Computed values

At the DFT (LDA) level, HfTiS4 (Pc, monoclinic) shows a volume of 17.6 Å³ per atom.